wurtzite AlN with Hf on 6.25% of the cation sites and compensating vacancies on 2.08% of the cation sites, (0001) film at 0% biaxial strain, one quasi-random Al44Hf3N48 cell, single domain; r²SCAN+rVV10; clamped-ion piezoelectric constant e33 -0.45 C/m²; internal-strain part of the piezoelectric constant e33 2.16 C/m²; clamped-ion elastic constant C33 455 GPa
wurtzite Al$_{0.75}$Sc$_{0.25}$N with Hf on 2.08% of the cation sites and C on 2.08% of the anion sites, unstressed single-domain crystal, disorder represented by a single Al$_{35}$Sc$_{12}$HfCN$_{47}$ quasirandom cell; r²SCAN+rVV10; clamped-ion piezoelectric constant e33 -0.50 C/m²; internal-strain part of the piezoelectric constant e33 2.92 C/m²; clamped-ion elastic constant C33 380 GPa
wurtzite AlN with Gd on 4.17% of the cation sites, stress-free, one quasi-random Al46Gd2N48 cell, single domain; r²SCAN+rVV10; clamped-ion piezoelectric constant e33 -0.46 C/m²; internal-strain part of the piezoelectric constant e33 2.00 C/m²; clamped-ion elastic constant C33 455 GPa
Sn-doped polar orthorhombic (Pca2_1) ZrO$_2$ with Sn on 6.25% of the cation sites and uncompensated vacancies on 3.12% of the O sites, cell and ions relaxed to zero stress, single Zr$_{30}$Sn$_2$O$_{62}$ SQS cell, single-domain state, 1 along the long axis, 3 along P measured from the fluorite phase; r²SCAN+rVV10; clamped-ion piezoelectric constant e33 0.68 C/m²; internal-strain part of the piezoelectric constant e33 -2.06 C/m²; clamped-ion elastic constant C33 403 GPa
orthorhombic Pca2₁ HfO$_2$, single-domain (111) epitaxial film at -3% in-plane biaxial strain, 1 ∥ long axis, 3 ∥ polarization defined relative to the fluorite phase; r²SCAN+rVV10; clamped-ion piezoelectric constant e33 0.63 C/m²; internal-strain part of the piezoelectric constant e33 -2.70 C/m²; clamped-ion elastic constant C33 490 GPa
polar Pca2₁ phase of HfO$_2$ doped with N on 3.12% of anion sites and compensated by vacancies on 1.56% of O sites, epitaxial (111) film, 0% in-plane biaxial strain, Hf$_{32}$O$_{61}$N$_2$ supercell, single domain, 1 = long axis, 3 = direction of P with fluorite as reference; r²SCAN+rVV10; clamped-ion piezoelectric constant e33 0.59 C/m²; internal-strain part of the piezoelectric constant e33 -1.72 C/m²; clamped-ion elastic constant C33 455 GPa
orthorhombic Pca2₁ ZrO$_2$, single-domain (011) epitaxial film at -1% in-plane biaxial strain, 1 ∥ long axis, 3 ∥ polarization defined relative to the fluorite phase; r²SCAN+rVV10; clamped-ion piezoelectric constant e33 0.67 C/m²; internal-strain part of the piezoelectric constant e33 -2.37 C/m²; clamped-ion elastic constant C33 433 GPa
polar orthorhombic (Pca21) Hf0.5Zr0.5O2 with Al on 6.25% of the cation sites and compensating vacancies on 1.56% of the O sites, (001) film at -1% biaxial strain, one quasi-random Hf15Zr15Al2O63 cell, single domain, axis 1 the long one and 3 along the polarization as counted from fluorite; r²SCAN+rVV10; clamped-ion piezoelectric constant e33 0.59 C/m²; internal-strain part of the piezoelectric constant e33 -1.74 C/m²; clamped-ion elastic constant C33 459 GPa
w-AlN:Lu with Lu at 8.33% of cation sites, (0001) layer biaxially strained by -1%, one quasi-random Al$_{44}$Lu$_4$N$_{48}$ structure, one polar domain; r²SCAN+rVV10; clamped-ion piezoelectric constant e33 -0.51 C/m²; internal-strain part of the piezoelectric constant e33 2.00 C/m²; clamped-ion elastic constant C33 460 GPa
w-GaN:Gd with Gd at 16.7% of cation sites, (0001) layer biaxially strained by -1%, one quasi-random Ga$_{40}$Gd$_8$N$_{48}$ structure, one polar domain; r²SCAN+rVV10; clamped-ion piezoelectric constant e33 -0.94 C/m²; internal-strain part of the piezoelectric constant e33 1.93 C/m²; clamped-ion elastic constant C33 399 GPa
w-AlN:Y with Y at 25% of cation sites, unstressed single-domain crystal, disorder represented by a single Al$_{36}$Y$_{12}$N$_{48}$ quasirandom cell; r²SCAN+rVV10; clamped-ion piezoelectric constant e33 -0.50 C/m²; internal-strain part of the piezoelectric constant e33 2.42 C/m²; clamped-ion elastic constant C33 382 GPa
Sn-doped polar orthorhombic (Pca2_1) HfO$_2$ with Sn on 6.25% of the cation sites and uncompensated vacancies on 1.56% of the O sites, cell and ions relaxed to zero stress, single Hf$_{30}$Sn$_2$O$_{63}$ SQS cell, single-domain state, 1 along the long axis, 3 along P measured from the fluorite phase; r²SCAN+rVV10; clamped-ion piezoelectric constant e33 0.63 C/m²; internal-strain part of the piezoelectric constant e33 -2.01 C/m²; clamped-ion elastic constant C33 442 GPa
polar orthorhombic (Pca21) HfO$_2$ with Y on 6.25% of the cation sites and Ta on 6.25% of the cation sites, film orientation (001), biaxial strain +2%, alloy model: one Hf$_{28}$Y$_2$Ta$_2$O$_{64}$ SQS, domain state: single, tensor axes: 1 = long axis, 3 = P direction from the fluorite reference; r²SCAN+rVV10; clamped-ion piezoelectric constant e33 0.58 C/m²; internal-strain part of the piezoelectric constant e33 -2.70 C/m²; clamped-ion elastic constant C33 432 GPa
polar orthorhombic (Pca21) Hf0.5Zr0.5O2 with S on 3.12% of the anion sites, stress-free, one quasi-random Hf16Zr16O62S2 cell, single domain, axis 1 the long one and 3 along the polarization as counted from fluorite; r²SCAN+rVV10; clamped-ion piezoelectric constant e33 0.58 C/m²; internal-strain part of the piezoelectric constant e33 -2.16 C/m²; clamped-ion elastic constant C33 411 GPa
polar orthorhombic (Pca21) ZrO2 with Ge on 6.25% of the cation sites, (001) film at +2% biaxial strain, one quasi-random Zr30Ge2O64 cell, single domain, axis 1 the long one and 3 along the polarization as counted from fluorite; r²SCAN+rVV10; clamped-ion piezoelectric constant e33 0.51 C/m²; internal-strain part of the piezoelectric constant e33 -2.79 C/m²; clamped-ion elastic constant C33 411 GPa
orthorhombic Pca2₁ Hf$_{0.5}$Zr$_{0.5}$O$_2$, film orientation (101), biaxial strain +3%, alloy model: one Hf$_{16}$Zr$_{16}$O$_{64}$ SQS, domain state: single, tensor axes: 1 = long axis, 3 = P direction from the fluorite reference; r²SCAN+rVV10 (remark: functionals disagree widely); clamped-ion piezoelectric constant e33 0.60 C/m²; internal-strain part of the piezoelectric constant e33 -2.89 C/m²
Ce-alloyed polar Pca2₁ ZrO$_2$ with Ce on 6.25% of cation sites, film orientation (001), biaxial strain -2%, alloy model: one Zr$_{30}$Ce$_2$O$_{64}$ SQS, domain state: single, tensor axes: 1 = long axis, 3 = P direction from the fluorite reference; r²SCAN+rVV10; clamped-ion piezoelectric constant e33 0.70 C/m²; internal-strain part of the piezoelectric constant e33 -1.81 C/m²; clamped-ion elastic constant C33 433 GPa
wurtzite AlN with 16.7% Ca and 16.7% Zr on the cation sublattice, (0001) layer biaxially strained by +2%, one quasi-random Al$_{32}$Ca$_8$Zr$_8$N$_{48}$ structure, one polar domain; r²SCAN+rVV10; clamped-ion piezoelectric constant e33 -0.42 C/m²; internal-strain part of the piezoelectric constant e33 2.69 C/m²; clamped-ion elastic constant C33 344 GPa
w-Ga$_{0.75}$Sc$_{0.25}$N:Gd with Gd at 12.5% of cation sites, unstressed single-domain crystal, disorder represented by a single Ga$_{30}$Sc$_{12}$Gd$_6$N$_{48}$ quasirandom cell; r²SCAN+rVV10; clamped-ion piezoelectric constant e33 -0.83 C/m²; internal-strain part of the piezoelectric constant e33 2.95 C/m²; clamped-ion elastic constant C33 340 GPa
vacancy-compensated Nd-doped Pca2₁ HfO$_2$, Nd on 12.5% of cation sites and vacancies on 3.12% of O sites, cell and ions relaxed to zero stress, single Hf$_{28}$Nd$_4$O$_{62}$ SQS cell, single-domain state, 1 along the long axis, 3 along P measured from the fluorite phase; r²SCAN+rVV10 (remark: the polar phase is strongly distorted); clamped-ion piezoelectric constant e33 0.42 C/m²; internal-strain part of the piezoelectric constant e33 -0.81 C/m²; clamped-ion elastic constant C33 448 GPa
wurtzite GaN with B on 4.17% of the cation sites, (0001) film at -1% biaxial strain, one quasi-random Ga46B2N48 cell, single domain; r²SCAN+rVV10; clamped-ion piezoelectric constant e33 -0.90 C/m²; internal-strain part of the piezoelectric constant e33 1.52 C/m²; clamped-ion elastic constant C33 497 GPa
polar orthorhombic (Pca21) Hf0.5Zr0.5O2 with Mg on 6.25% of the cation sites and compensating vacancies on 3.12% of the O sites, (111) film at +2% biaxial strain, one quasi-random Hf15Zr15Mg2O62 cell, single domain, axis 1 the long one and 3 along the polarization as counted from fluorite; r²SCAN+rVV10; clamped-ion piezoelectric constant e33 0.50 C/m²; internal-strain part of the piezoelectric constant e33 -1.18 C/m²; clamped-ion elastic constant C33 423 GPa
wurtzite ZnO with 8.33% Li and 8.33% Sc on the cation sublattice, unstressed single-domain crystal, disorder represented by a single Zn$_{40}$Li$_4$Sc$_4$O$_{48}$ quasirandom cell; r²SCAN+rVV10; clamped-ion piezoelectric constant e33 -0.60 C/m²; internal-strain part of the piezoelectric constant e33 2.00 C/m²; clamped-ion elastic constant C33 285 GPa
wurtzite Al0.67Sc0.33N with In on 16.7% of the cation sites, stress-free, one quasi-random Al24Sc16In8N48 cell, single domain; r²SCAN+rVV10; clamped-ion piezoelectric constant e33 -0.60 C/m²; internal-strain part of the piezoelectric constant e33 2.87 C/m²; clamped-ion elastic constant C33 346 GPa